According to r2SCAN+rVV10, a free-standing (001) slab of polar orthorhombic (Pca21) HfO2 with 7 cation layers (polar axis along c, clean surfaces, labeled by the as-cut polarization) (remark: this method missed its lab check; the film left that phase as it relaxed, and what it became depends on the search) has a deviation of the cation interplanar spacing d_3,4 from its bulk value (planes indexed from the surface with positive polarization charge) of 3.4 %, a deviation of the cation interplanar spacing d_4,5 from its bulk value (planes indexed from the surface with positive polarization charge) of 3.4 % and a deviation of the cation interplanar spacing d_6,7 from its bulk value (planes indexed from the surface with positive polarization charge) of 4.4 %.